Relaxed structures from a DFT study of S on As's site next to interstitial H in InGaAs2 (P-4m2); In and Ga in alternate (001) planes (the real alloy is mostly random)

They can include metastable forms, forms that only their symmetry keeps from distorting, and reference structures, such as a clean host or a free molecule. Many lattices were held, and may come from another functional. Learned potentials proposed many of the starting structures, and made any amorphous part.

A supercell with the defect (107 As, 54 Ga, 1 H, 54 In and 1 S atoms), relaxed in r2SCAN:
217
Lattice="12.459 -12.459 0 12.459 12.459 0 0 0 17.7673" pbc="T T T"
In 12.461 -12.444 0.001
In 8.304 -8.305 0
In 12.465 -8.277 -0.001
In 4.146 -4.147 0.002
In 12.518 -4.119 0.01
In 4.146 0.002 0.003
In 12.52 -0.028 0.01
In 8.303 4.16 0
In 12.461 8.298 0.002
As 8.171 -2.074 1.524
As 12.456 -10.361 1.605
As 8.293 -6.239 1.615
As 12.466 -6.194 1.611
As 16.618 -6.228 1.605
As 4.087 -2.073 1.606
S 12.639 -2.074 1.555
As 16.663 -2.073 1.578
As 20.77 -2.072 1.602
As 12.466 2.047 1.611
As 4.144 2.085 1.603
As 8.292 2.092 1.614
As 16.618 2.082 1.605
As 20.766 2.078 1.607
As 8.307 6.236 1.606
As 12.456 6.214 1.605
As 16.603 6.23 1.603
As 12.434 10.386 1.6
Ga 6.161 -2.079 2.945
Ga 14.589 -2.078 2.89
Ga 14.53 -10.384 2.961
Ga 10.376 -6.255 2.953
Ga 14.544 -6.231 2.961
Ga 18.71 -2.079 2.964
Ga 22.833 -2.079 2.962
Ga 6.207 2.076 2.97
Ga 10.376 2.101 2.952
Ga 14.544 2.075 2.961
Ga 18.692 2.074 2.963
Ga 22.84 2.067 2.963
Ga 6.234 6.228 2.963
Ga 10.381 6.235 2.962
Ga 14.53 6.227 2.961
Ga 18.667 6.226 2.972
Ga 14.494 10.38 2.962
Ga 9.552 -2.077 3.516
As 10.381 -8.32 4.316
As 14.536 -8.305 4.316
As 6.213 -4.166 4.315
As 10.402 -4.234 4.335
As 18.691 -4.153 4.315
As 14.527 -4.132 4.277
As 2.064 0 4.318
As 6.212 0.01 4.313
As 14.528 -0.023 4.278
As 18.693 -0.002 4.314
As 22.839 -0.005 4.317
As 10.407 0.079 4.33
As 14.536 4.15 4.316
As 18.688 4.147 4.319
As 6.229 4.155 4.318
As 10.381 4.165 4.316
As 10.38 8.307 4.317
As 14.523 8.303 4.318
H 8.304 -2.075 4.532
In 12.453 -12.452 5.929
In 8.305 -8.294 5.931
In 12.458 -8.297 5.923
In 16.612 -8.302 5.927
In 8.304 -4.17 5.927
In 12.474 -4.137 5.92
In 16.601 -4.138 5.902
In 4.146 0.009 5.923
In 8.306 0.016 5.92
In 12.475 -0.008 5.922
In 16.603 -0.009 5.901
In 20.766 0.004 5.927
In 8.304 4.146 5.931
In 12.458 4.152 5.922
In 16.612 4.154 5.928
In 8.306 8.306 5.927
In 12.453 8.305 5.929
In 16.605 8.303 5.924
As 12.454 -10.374 7.533
As 12.458 -6.218 7.527
As 16.606 -6.215 7.52
As 4.158 -2.074 7.53
As 8.303 -2.076 7.541
As 12.448 -2.073 7.537
As 16.606 -2.073 7.525
As 20.766 -2.075 7.53
As 4.148 2.083 7.537
As 12.458 2.074 7.528
As 16.605 2.067 7.521
As 20.764 2.08 7.53
As 8.305 6.23 7.531
As 12.455 6.227 7.533
As 16.608 6.229 7.538
As 12.459 10.385 7.531
As 8.29 -6.237 7.559
As 8.289 2.085 7.553
Ga 14.531 -10.382 8.886
Ga 10.377 -6.233 8.884
Ga 14.532 -6.231 8.88
Ga 18.685 -6.23 8.879
Ga 2.082 -2.079 8.88
Ga 6.237 -2.079 8.892
Ga 10.362 -2.08 8.893
Ga 14.53 -2.079 8.88
Ga 18.687 -2.079 8.878
Ga 6.221 2.084 8.9
Ga 10.375 2.073 8.882
Ga 14.531 2.073 8.881
Ga 18.685 2.071 8.879
Ga 22.838 2.077 8.886
Ga 10.379 6.223 8.886
Ga 14.532 6.224 8.887
Ga 18.679 6.215 8.902
Ga 10.384 10.38 8.883
As 10.385 -8.305 10.241
As 14.532 -8.303 10.238
As 6.225 -4.158 10.247
As 10.383 -4.158 10.242
As 14.534 -4.153 10.235
As 18.69 -4.154 10.233
As 2.076 -0.001 10.237
As 6.224 0.001 10.246
As 10.384 0 10.241
As 14.534 -0.002 10.235
As 18.69 -0.003 10.233
As 22.842 -0.001 10.236
As 10.384 4.146 10.24
As 14.532 4.146 10.24
As 10.383 8.303 10.236
As 14.535 8.304 10.237
As 18.683 4.141 10.252
As 6.225 4.161 10.251
In 12.458 -8.3 11.849
In 16.604 -8.296 11.847
In 4.149 -4.15 11.849
In 16.613 -4.151 11.835
In 8.306 -4.15 11.849
In 12.46 -4.149 11.844
In 0 0.003 11.843
In 8.306 0.002 11.848
In 12.46 0.002 11.845
In 16.613 0.004 11.835
In 20.767 0.007 11.841
In 12.457 4.152 11.848
In 8.308 8.306 11.841
In 12.459 8.308 11.843
In 8.312 -8.289 11.852
In 4.149 0.003 11.85
In 8.311 4.141 11.852
In 16.604 4.148 11.85
As 16.623 -2.073 13.441
As 20.772 -2.073 13.446
As 20.77 2.085 13.449
As 8.312 6.227 13.448
As 12.46 -10.379 13.451
As 8.318 -6.216 13.471
As 12.463 -6.221 13.457
As 16.613 -6.22 13.452
As 4.152 -2.074 13.457
As 8.311 -2.073 13.46
As 12.462 -2.074 13.455
As 4.15 2.085 13.45
As 8.318 2.067 13.471
As 12.462 2.074 13.458
As 16.613 2.072 13.454
As 12.46 6.23 13.451
As 16.609 6.228 13.451
As 12.46 10.385 13.451
Ga 10.386 -10.381 14.805
Ga 10.4 -6.219 14.828
Ga 14.539 -6.233 14.803
Ga 6.231 -2.079 14.809
Ga 10.387 -2.079 14.811
Ga 14.549 -2.08 14.79
Ga 18.698 -2.079 14.797
Ga 2.075 2.074 14.804
Ga 6.225 2.075 14.802
Ga 10.4 2.061 14.829
Ga 14.538 2.074 14.804
Ga 18.695 2.077 14.799
Ga 6.236 6.224 14.799
Ga 10.386 6.222 14.805
Ga 14.534 6.226 14.804
Ga 18.684 6.226 14.803
Ga 10.387 10.38 14.804
Ga 14.534 10.379 14.808
As 18.708 -4.157 16.147
As 18.709 0.001 16.147
As 10.385 -8.303 16.165
As 14.537 -8.305 16.157
As 6.222 -4.161 16.156
As 10.41 -4.129 16.198
As 14.566 -4.148 16.151
As 2.075 0.001 16.158
As 6.222 0.005 16.156
As 10.41 -0.027 16.199
As 14.567 -0.011 16.152
As 22.848 0.001 16.156
As 10.385 4.147 16.165
As 14.538 4.149 16.156
As 6.23 4.153 16.157
As 18.689 4.151 16.157
As 10.39 8.301 16.156
As 14.534 8.301 16.157
In 8.298 -4.183 17.76
In 16.642 -4.161 17.756
In 8.298 0.035 17.759
In 16.644 0.014 17.756
In 20.777 0.006 17.764
In 12.466 4.13 17.765
In 4.154 4.156 17.761
In 16.613 4.157 17.763
In 8.318 8.308 17.764
